DFT results

* the reaction MoO(OH)Cl2* → MoO2Cl2* + H* on Si-terminated Mo3Si(110): rev-vdW-DF2 transition-state O–H bond length for the bond being broken 1.32 angstrom, TS imaginary mode frequency with a frozen slab (absolute value) 1364 cm⁻¹, q_ads(TS), net Bader charge -1.49 e, zero-point energy correction to the forward activation energy -0.18 eV
* the reaction CH3OH* + F* → CH3O* + HF* on Mo(111): rev-vdW-DF2 transition-state O–H bond length for the bond being broken 2.34 angstrom, TS H···F distance (bond formation) 0.97 angstrom, TS imaginary mode frequency with a frozen slab (absolute value) 307 cm⁻¹, q_ads(TS), net Bader charge -0.72 e, zero-point energy correction to the forward activation energy -0.08 eV
* hydrogenation of the surface acac ligand to Hacac* by CH3OH*, leaving CH3O*, on Ni(111), Hacac: acetylacetone (enol), acac: acetylacetonate: rev-vdW-DF2 transition-state O–H bond length for the bond being broken 1.21 angstrom, TS O···H distance (bond formation) 1.20 angstrom, TS imaginary mode frequency with a frozen slab (absolute value) 452 cm⁻¹, q_ads(TS), net Bader charge -1.02 e, zero-point energy correction to the forward activation energy -0.13 eV
* surface reaction MoO(NH3)(OH)(ads) → MoO2(NH3)(ads) + H(ads) on the Mo/N-terminated (001) plane of β-Mo2N: rev-vdW-DF2 transition-state O–H bond length for the bond being broken 1.34 angstrom, TS imaginary mode frequency with a frozen slab (absolute value) 1438 cm⁻¹, q_ads(TS), net Bader charge -0.76 e, zero-point energy correction to the forward activation energy -0.16 eV
* the reaction COOH* → CO2* + H* on Ir(211): rev-vdW-DF2 transition-state O–H bond length for the bond being broken 1.42 angstrom, TS imaginary mode frequency with a frozen slab (absolute value) 1533 cm⁻¹, q_ads(TS), net Bader charge -0.37 e, zero-point energy correction to the forward activation energy -0.21 eV
* reaction H2O* + O* → 2 OH* on N-terminated ε-TaN(10-11): rev-vdW-DF2 transition-state O–H bond length for the bond being broken 1.26 angstrom, TS H···O distance (bond formation) 1.24 angstrom, TS imaginary mode frequency with a frozen slab (absolute value) 1127 cm⁻¹, q_ads(TS), net Bader charge -1.24 e, zero-point energy correction to the forward activation energy -0.13 eV
* the reaction HCOOH* + Cl* → HCOO* + HCl* on Co(0001): rev-vdW-DF2 transition-state O–H bond length for the bond being broken 2.76 angstrom, TS H···Cl distance (bond formation) 1.30 angstrom, TS imaginary mode frequency with a frozen slab (absolute value) 181 cm⁻¹, q_ads(TS), net Bader charge -0.66 e, zero-point energy correction to the forward activation energy -0.12 eV
* reaction OH* → H* + O* on Si-terminated ZrSi2(021) (axes c < a < b): rev-vdW-DF2 transition-state O–H bond length for the bond being broken 1.27 angstrom, TS imaginary mode frequency with a frozen slab (absolute value) 1427 cm⁻¹, q_ads(TS), net Bader charge -1.14 e, zero-point energy correction to the forward activation energy -0.17 eV
* the reaction CH2OH* → HCHO* + H* on Si-terminated NiSi2(111): rev-vdW-DF2 transition-state O–H bond length for the bond being broken 1.34 angstrom, TS imaginary mode frequency with a frozen slab (absolute value) 1363 cm⁻¹, q_ads(TS), net Bader charge -1.09 e, zero-point energy correction to the forward activation energy -0.16 eV
* H–O bond scission of OH* to H* + O* over the Co/Si termination of CoSi(100): rev-vdW-DF2 transition-state O–H bond length for the bond being broken 1.45 angstrom, TS imaginary mode frequency with a frozen slab (absolute value) 1289 cm⁻¹, q_ads(TS), net Bader charge -1.16 e, zero-point energy correction to the forward activation energy -0.19 eV
* H2O_ads + O_ads → 2 OH_ads on the (110) surface of tungsten: rev-vdW-DF2 transition-state O–H bond length for the bond being broken 1.19 angstrom, TS H···O distance (bond formation) 1.23 angstrom, TS imaginary mode frequency with a frozen slab (absolute value) 908 cm⁻¹, q_ads(TS), net Bader charge -1.19 e, zero-point energy correction to the forward activation energy -0.10 eV
* H2O_ads + O_ads → 2 OH_ads on the (211) surface of rhodium: rev-vdW-DF2 (remark: the barrier may be too low, as DFT didn't follow the whole path) transition-state O–H bond length for the bond being broken 1.30 angstrom, TS H···O distance (bond formation) 1.16 angstrom, TS imaginary mode frequency with a frozen slab (absolute value) 647 cm⁻¹, q_ads(TS), net Bader charge -0.83 e, zero-point energy correction to the forward activation energy -0.10 eV
* CH2C(CH)OH(ads) → CH2C(CH)O(ads) + H(ads) on the Ru(10-15) surface: rev-vdW-DF2 transition-state O–H bond length for the bond being broken 1.36 angstrom, TS imaginary mode frequency with a frozen slab (absolute value) 1296 cm⁻¹, q_ads(TS), net Bader charge -0.78 e, zero-point energy correction to the forward activation energy -0.17 eV
* cleavage of hydrogen from surface-bound CH2OH, with HCHO and H both staying adsorbed, on C54-TiSi2(111) terminated by silicon: rev-vdW-DF2 transition-state O–H bond length for the bond being broken 1.26 angstrom, TS imaginary mode frequency with a frozen slab (absolute value) 1183 cm⁻¹, q_ads(TS), net Bader charge -1.13 e, zero-point energy correction to the forward activation energy -0.17 eV
* the reaction OH* → H* + O* on Si-terminated tetragonal MoSi2(112) precovered with 7.3 O per nm², 1.24 nm² cell: rev-vdW-DF2 (remark: the layer has a lower arrangement that the search missed; the surface itself rearranges; counts from the reactant's rearranged layer; may include a further rebuilding of the surface) transition-state O–H bond length for the bond being broken 1.30 angstrom, TS imaginary mode frequency with a frozen slab (absolute value) 1381 cm⁻¹, q_ads(TS), net Bader charge -1.28 e, zero-point energy correction to the forward activation energy -0.19 eV
* H atom transfer from adsorbed CHOH to the Si-terminated TaSi2(10-12) surface, leaving HCO*: rev-vdW-DF2 (remark: the surface itself rearranges) transition-state O–H bond length for the bond being broken 1.37 angstrom, TS imaginary mode frequency with a frozen slab (absolute value) 1346 cm⁻¹, q_ads(TS), net Bader charge -1.42 e, zero-point energy correction to the forward activation energy -0.19 eV
* COH(a) → CO(a) + H(a) on CoSi2(110)-Co/Si: rev-vdW-DF2 transition-state O–H bond length for the bond being broken 1.14 angstrom, TS imaginary mode frequency with a frozen slab (absolute value) 563 cm⁻¹, q_ads(TS), net Bader charge -0.34 e, zero-point energy correction to the forward activation energy -0.18 eV
* the reaction H2O* + I* → HI* + OH* on Al/Ni-terminated NiAl(110): rev-vdW-DF2 transition-state O–H bond length for the bond being broken 1.56 angstrom, TS H···I distance (bond formation) 1.74 angstrom, TS imaginary mode frequency with a frozen slab (absolute value) 141 cm⁻¹, q_ads(TS), net Bader charge -0.85 e, zero-point energy correction to the forward activation energy -0.15 eV
* iPr-amd* + H2O* → HiPr-amd* + OH* on the Cu(111) surface, HiPr-amd: N,N'-diisopropylacetamidine, iPr-amd: N,N'-diisopropylacetamidinate: rev-vdW-DF2 transition-state O–H bond length for the bond being broken 1.14 angstrom, TS N···H distance (bond formation) 1.37 angstrom, TS imaginary mode frequency with a frozen slab (absolute value) 434 cm⁻¹, q_ads(TS), net Bader charge -0.52 e, zero-point energy correction to the forward activation energy -0.07 eV
* H2O(a) → OH(a) + H(a) on IrAl(110)-Al/Ir: rev-vdW-DF2 transition-state O–H bond length for the bond being broken 1.34 angstrom, TS imaginary mode frequency with a frozen slab (absolute value) 1118 cm⁻¹, q_ads(TS), net Bader charge -0.44 e, zero-point energy correction to the forward activation energy -0.18 eV
* Ru(OH)* → RuO* + H* on Ru/Si-terminated RuSi(110) with the CsCl structure: rev-vdW-DF2 transition-state O–H bond length for the bond being broken 1.50 angstrom, TS imaginary mode frequency with a frozen slab (absolute value) 1019 cm⁻¹, q_ads(TS), net Bader charge -0.93 e, zero-point energy correction to the forward activation energy -0.16 eV
* the reaction CHOH* → HCO* + H* on Si-terminated PtSi(011) (axes b < a < c): rev-vdW-DF2 transition-state O–H bond length for the bond being broken 1.43 angstrom, TS imaginary mode frequency with a frozen slab (absolute value) 706 cm⁻¹, q_ads(TS), net Bader charge -0.48 e, zero-point energy correction to the forward activation energy -0.17 eV
* *CH3OH → *CH3O + *H on t-WSi2(112) (tetragonal phase, Si-terminated): rev-vdW-DF2 transition-state O–H bond length for the bond being broken 1.29 angstrom, TS imaginary mode frequency with a frozen slab (absolute value) 1183 cm⁻¹, q_ads(TS), net Bader charge -0.51 e, zero-point energy correction to the forward activation energy -0.19 eV
* the reaction H2O* + I* → HI* + OH* on Al-terminated θ-CuAl2(001): rev-vdW-DF2 transition-state O–H bond length for the bond being broken 1.35 angstrom, TS H···I distance (bond formation) 1.81 angstrom, TS imaginary mode frequency with a frozen slab (absolute value) 364 cm⁻¹, q_ads(TS), net Bader charge -0.96 e, zero-point energy correction to the forward activation energy -0.15 eV
* the reaction OH* → H* + O* on Sc/Si-terminated ScSi(010) (axes c < a < b): rev-vdW-DF2 (remark: the program warned about an electronic state) transition-state O–H bond length for the bond being broken 1.55 angstrom, TS imaginary mode frequency with a frozen slab (absolute value) 857 cm⁻¹, q_ads(TS), net Bader charge -1.48 e, zero-point energy correction to the forward activation energy -0.19 eV
* the reaction H2O* → OH* + H* on Al-terminated γ-TiAl(110): rev-vdW-DF2 transition-state O–H bond length for the bond being broken 1.29 angstrom, TS imaginary mode frequency with a frozen slab (absolute value) 1247 cm⁻¹, q_ads(TS), net Bader charge -0.76 e, zero-point energy correction to the forward activation energy -0.18 eV